Simulation summary

According to HSE, Mg on Hf's site next to N on O's site in HfZrO4 in Pc (polar orthorhombic phase, Hf and Zr in alternate (001) planes, charge +2, spin 1/2, on the O site with 2 Hf and 1 Zr at a mean 2.11 Å, about C1 symmetry, nucleus: Zr with 7 O at 2.09 to 2.29 Å, 3.02 Å from the atom with the most spin) (remark: the isotropic part is numerically unsure by about 3 MHz; the isotropic part lacks core polarization) has a ⁹¹Zr isotropic hyperfine coupling constant of -21.3 MHz.